| Formula | Symmetry | System | Functional | Remark | Result |
|---|---|---|---|---|---|
| gaseous AlMe(NH2) | - | name: amido(methyl)aluminium | PBE0-D3(BJ)//ωB97X-D3(BJ) | not checked against measurements | vertical ionization energy 7.37 eV; adiabatic ionization energy 6.46 eV; vertical electron affinity 0.54 eV; adiabatic electron affinity 0.83 eV; anion vertical detachment energy 1.06 eV |
| GaN (wurtzite), Li content 12.5% and P content 12.5% of cation sites | - | stress-free, one quasi-random Ga36Li6P6N48 cell | PBEsol | not checked against measurements | longitudinal sound speed along c at open circuit 7.35 km/s |
| amorphous Ta2O5 with 4.7 OH per nm² | - | reaction O-H* + MoO2Cl2 → O-MoO2Cl* + HCl, 1.27 nm² cell | optB88-vdW//r2SCAN+rVV10 | r2SCAN+rVV10 missed its lab check on barriers; a higher saddle may lie on the way; a lower path may exist; a proton moves first, over the path's highest saddle; one patch of a glass that a learned potential made; the slab has a lower form | transition-state energy of a proton's move on adsorption (relative to the separated reactants) -0.94 eV |
| gallium zinc oxide (amorphous, 1 Ga per 2 Zn) | - | Zn atom (bonded to 4 O; 3.72 Å from the defect) at an O vacancy (charge +2; the missing O was bonded to 4 Zn; nearest metals Zn at 2.2 Å, Zn at 2.6 Å, Zn at 3.0 Å, Ga at 3.1 Å and Zn at 3.2 Å) | HSE06 on r2SCAN geometries | such values missed their lab check; a learned potential made the glass | quadrupole coupling C_Q of ⁶⁷Zn 15.3 MHz |
| a shorted capacitor of wurtzite Al0.67Sc0.33N (0001) between Pt(111) electrodes | - | 8 cation planes thick, ordered alloy with zigzag chains of the rarer cation, fcc Pt strained to fit the film, abrupt single-domain model, with 1/3 H added for each outermost cation at its top interface, polarized toward the top interface, planes counted from the interface that the polarization points away from | r2SCAN+rVV10 | not checked against measurements | out-of-plane polar cation-anion offset in cation plane 7 0.50 Å; out-of-plane polar cation-anion offset in cation plane 8 0.56 Å |
| aqueous [Mo(OH)(H2O)5]²⁺ ion | - | octahedral, quartet | ωB97M-V/SMD//B3LYP-D4 with no outer waters | - | intrinsic atomic orbital charge on Mo 1.53 e; mean intrinsic atomic orbital charge per water ligand 0.20 e; intrinsic atomic orbital charge on the hydroxide ligand -0.54 e; intrinsic atomic orbital charge on the most positive H 0.448 e; spin population on Mo 2.83 |
| gaseous AlH(NH3)⁺ | - | doublet, cation of: amminehydridoaluminium | ωB97X-D3(BJ) | - | Al-H distance (center to ligand) 1.578 Å; Al-N distance 2.026 Å; H-Al-N angle 104 degrees |
| methylated amorphous SiO2 with 2.8 Si-CH3/nm² and 1.4 OH/nm² (model of SiOCH) | - | reaction O-H* + SiMe2(C2H4CF3)(NMe2) → O-SiMe2(C2H4CF3)* + HNMe2 (SiMe2(C2H4CF3)(NMe2) = (dimethylamino)dimethyl(3,3,3-trifluoropropyl)silane), 1.45 nm² cell, gas at 10 Pa | transition-state theory on optB88-vdW//r2SCAN+rVV10 | r2SCAN+rVV10 missed its lab check on sticking probabilities; one patch of a glass that a learned potential made; the slab may have a lower form | log10 of the net rate per site in s⁻¹, ignoring competing reactions (150 °C) 3.5; log10 of the net rate per site in s⁻¹, ignoring competing reactions (250 °C) 2.2; log10 of the net rate per site in s⁻¹, ignoring competing reactions (350 °C) 1.3; log10 of the net rate per site in s⁻¹, ignoring competing reactions (450 °C) 0.6 |
| indium gallium oxide (amorphous, 1 In per 2 Ga) | - | O atom (bonded to 2 In and 2 Ga; 2.51 Å from the defect) at interstitial H (charge +1; as a hydroxyl; nearest metals Ga at 2.3 Å, In at 2.5 Å, In at 2.5 Å, Ga at 2.7 Å and Ga at 2.9 Å) | LAK on r2SCAN geometries | such values missed their lab check; a learned potential made the glass | quadrupole coupling C_Q of ¹⁷O -3.23 MHz |
| zinc-blende GeSi | F-43m | Be_Si, with the pure elements as reservoirs | rev-vdW-DF2 with HSE06 band edges | not checked against measurements | formation energy with Fermi level in mid gap 0.65 eV; most stable charge with Fermi level in mid gap -2 e |
| single gas-phase pair of neutral Sb and Hg atoms | - | lowest electronic state found, classical scattering by the repulsive part of the potential, Hg striking Sb at rest, by laboratory energy | scalar-relativistic r2SCAN | not checked against measurements | nuclear stopping cross section (at 265 eV) 729 eV Å²; nuclear stopping cross section (at 794 eV) 1450 eV Å²; nuclear stopping cross section (at 2647 eV) 2810 eV Å²; nuclear stopping cross section (at 7942 eV) 4730 eV Å² |
| H2O adsorbate on a clean amorphous HfO2 substrate | - | coverage 0.84 per nm², intact | HSE06-D3//r2SCAN+rVV10 | not checked against measurements; one small patch, and a learned potential made the glass; at best metastable, as a reacted form is lower in r2SCAN+rVV10 | adsorption energy (negative if bound) -1.70 eV |
| cubic iridium | Fm-3m | Ag_Ir | LAK + defect scattering theory | - | residual resistivity in the dilute limit 3.57 μΩ cm per at.% |
| tetragonal (P42/nmc) Hf0.5Zr0.5O2 | - | clamped to the polar phase's (001) plane at -2% biaxial strain, in its own lowest orientation, one quasi-random Hf16Zr16O64 cell | PBEsol | the same calculation in r2SCAN+rVV10 missed its lab check | energy relative to the polar Pca21 film 42.4 meV per formula unit |
| Cu (111), bare | - | reaction Hf(NMe2)4 → C8H23HfN4* + H* (by C-H scission; Hf(NMe2)4 = tetrakis(dimethylamido)hafnium) at a full inhibitor layer of pyridine (bound by pyridine → C5H4N* + ½ H2; 4.7 per nm²), 1.48 nm² cell | r2SCAN+rVV10 | the inhibitors move aside, over an unknown barrier | Bader charge of the reacting C atom at the transition state 0.57 e; Bader charge of the reacting H atom at the transition state -0.24 e |
| reaction Mo(CH2CHCH2)Cp(CO)2* → Mo(CH2CHCH2)Cp(CO)* + CO* on Mo(110) precovered with 1.7 (Cp) per nm² | - | 1.75 nm² cell | harmonic transition-state theory on rev-vdW-DF2 | this method missed its lab check on clean surfaces' barriers; may be too fast, as any rise to the separated fragments isn't counted | log10 of the reaction probability per collision from the gas (300 °C, if the layer doesn't block it) 0.0 |
| 2H-WS2 | P63/mmc | Nb on W's site, 2H polytype, at the measured lattice, charge -1, atom: W with 6 S at 2.40 Å, 3.2 Å from the defect | r²SCAN | - | Bader charge of W (ground state) 1.33 e; change in the Bader charge of W (from the perfect crystal) -0.03 e |
| cubic germanium | Fd-3m | Al on Ge's site at the 90° Shockley partial, Burgers vector 1/6⟨112⟩, line along ⟨110⟩, glide plane (111), core structure: glide set, with the double-period reconstruction, one defect per 16.1 Å of line | r²SCAN | - | distance from Al to its nearest atom (in the bulk, charge -1) 2.45 Å; Löwdin charge of Al (in the bulk, charge -1) 0.14 e |
| bulk HfF4 | C2/c | etch reaction HfF4(s) + 2 HI(g) → HfF2I2(g) + 2 HF(g) | r2SCAN+rVV10 | - | overall reaction energy per atom removed 3.37 eV |
| the gas-phase reaction Ti(SH)4 → Ti(SH)3 + SH | - | - | a collision-limit estimate on ωB97M(2)//PBE0-D3(BJ) | not checked against measurements | log10 of an upper bound on the high-pressure rate constant in s⁻¹ (200 °C) -15.4; log10 of an upper bound on the high-pressure rate constant in s⁻¹ (300 °C) -9.4; log10 of an upper bound on the high-pressure rate constant in s⁻¹ (400 °C) -5.3 |
| MeSH adsorbed on bare W(110) | - | coverage 0.88 per nm², intact | vdW-DF2 | at best metastable, as a reacted form is lower in r2SCAN+rVV10 | shortest bond from adsorbate S to surface W 2.54 Å |
| yttrium-doped zinc blende AlN, 41.7 at.% on the cation sublattice | - | stress-free, one quasi-random Al28Y20N48 cell | HSE06 on r2SCAN+rVV10 geometries | this method missed its lab check | calculated band gap (counting any defect levels) 3.28 eV |
| H⁻ production by DEA to gas-phase PH(NH2) with P(NH2) as the neutral fragment | - | - | r2SCAN-D4//ωB97X-D3(BJ) | not checked against measurements; a structure keeps a stray imaginary mode; a ground state's spin is unsure | thermochemical threshold energy at 0 K 2.49 eV |
| amorphous In-Ga-Zn oxide (In:Ga:Zn = 1:2:1) | - | In atom (bonded to 5 O at 2.06 to 2.23 Å), defect-free, quenched sample 1 | LAK on r2SCAN geometries | such values missed their lab check, which had only other elements; a learned potential made the glass | quadrupole coupling C_Q of ¹¹⁵In -206 MHz |
| thermal ALD of Al3Ti on Al-terminated Al3Ti(110) from Ti(N(CH3)2)4, then AlH3(N(CH3)3) | - | doses: 10 Pa for 2 s then 100 Pa for 10 s, with 5 s purges | a mean-field microkinetic model on r2SCAN+rVV10//rev-vdW-DF2 (worse than guessing on published processes) | this model missed its lab check; the model has no sink for the precursor's carbon, so any that stays limits growth; some by-products' volatility is assumed; saturation is unsure, as dense layers rebuild the surface; the cycles deposit an excess of the co-reactant's metal, off the film's composition, with solid AlN favoured; the co-reactant alone keeps depositing its own metal | net Al growth per cycle (200 °C) 2.3e+06 atoms/nm²; net Ti growth per cycle (200 °C) 0.22 atoms/nm² |
| adsorbed SiCl2 on the Ru/Si-terminated (110) surface of CsCl-type RuSi | - | - | RPBE//rev-vdW-DF2 | the same calculation in rev-vdW-DF2 missed its lab check | adsorption energy (negative if bound) -1.82 eV; formation energy (against HCl(g), SiH4(g) and H2(g)) -1.90 eV |
| aluminum arsenide | - | C_As, charge -1, atom: Al with 1 C at 2.01 Å and 3 As at 2.53 Å, 2.0 Å from the defect | HSE06 ΔSCF on r2SCAN geometries | such values missed their lab check, which had only other elements | core-level Al 2p binding-energy shift (relative to the perfect crystal) -0.27 eV |
| gas-phase reaction MoCl5(OEt) → MoCl5 + OEt | - | - | PBE0-D3(BJ) | not checked against measurements | bond dissociation enthalpy at 298 K 178.3 kJ/mol; reaction entropy at 298 K and 1 bar 193 J/(mol K) |
| aqueous cleavage of the Si-O bond of Si(OH)3-OH by HF with H3PO4 | - | 3 further explicit waters, etchant at 1 mol/L, its parts already together, associative path | LC-ωPBE-D3(BJ)/SMD//B3LYP-D4 | this method missed its lab check | Gibbs energy barrier at 25 °C (largest rise from the reactants or any minimum reached first) 59.7 kJ/mol; log10 of the Eyring rate per bond in s⁻¹ (25 °C, 1 mol/L of preassociated etchant) 2.3 |
| the gas-phase reaction GaH2(CF3) → GaH + CHF3 | - | - | CCSD(T)//PBE0-D3(BJ) | not checked against measurements | activation enthalpy at 298 K (one step) 240.1 kJ/mol |
| Cl_O in orthorhombic Hf0.5Zr0.5O2 between TiN(111) electrodes with 5.6 extra O per nm² | - | 1.5 Å from the electrode's outer plane at interface 1, at a site bonded to 2 Hf + 3 Ti, 6.3×10¹³ per cm² | HSE06 | one site in one model; run without spin; not checked against measurements | formation energy at the electrode's Fermi level (against Cl2 molecules and O2 molecules) 5.29 eV |
| amorphous In-Ga oxide (In:Ga = 2:1) | - | Ga atom (bonded to 4 O at 1.81 to 1.89 Å), defect-free, quenched sample 2 | LAK on r2SCAN geometries | such values missed their lab check; a learned potential made the glass | quadrupole coupling C_Q of ⁷¹Ga -16.4 MHz |